Computed values

We ran vdW-DF3-opt2 on a Ta dopant on a Mo site in W3MoSe4Te4 (P-6m2) (on 1 of 4 sublattice sites) (remark: doubtful: it includes the strain energy of another functional's geometry) and found that its ΔE_sub is -0.7 eV.
We ran r2SCAN+D3(BJ)-ATM+SOC on Sc3Se (Cmcm) and found that its V/N is 21 Å³ per atom.
When the (11-20) facet of BeZn2SeTe2 (P3m1) (10.2-Å-thick slab) is calculated with HISS, the calculated direct band gap is 3.090 eV.
When Pt2Ni3Si2 (C2/m) is calculated with SevenNet-0 (machine-learned potential), the formation energy from the elements is -0.6 eV per atom.
When Cr12GaSn2 (I4/m) is calculated with r²SCAN, the formation energy from the elements is 0.3 eV per atom.
When the (11-20) facet of BaRhTeO6 (P312) (5.2-Å-thick slab) is calculated with r²SCAN, the largest single-site spin moment (m_max) is 0.429 μ_B.
We ran HSE06 on an Al dopant on a Sn site in LaPtSn (P31m) (on 1 of 9 sublattice sites) and found that its ΔE_sub is 0.0 eV.
We ran PBEsol on a S dopant on an O site (site 3 of 4) in TiVO4 (P-1) (on 1 of 24 sublattice sites) and found that its net spin magnetisation per cell is 6 μ_B and its largest single-site spin moment (m_max) is 0.730 μ_B.
We ran HSE12 on the (100) facet of Rb2TlBr3 (Immm) (9.5-Å-thick slab) and found that its electron affinity χ is 1.1 eV.
We ran HSE06 on Mg2Cd3S4Se (Imm2) and found that its formation energy from the elements is -1.1 eV per atom.
When the (001) surface of Sr5Ca2 (C2/c) (10.6 Å film) is calculated with PBEsol, the work function φ is 2.6 eV.
We ran HSE06 on the (100) facet of Lu2Cu2In (P4/mbm) (7.2-Å-thick slab) (remark: doubtful: it includes the strain energy of another functional's geometry) and found that its E_surf is 1.4 J m-2.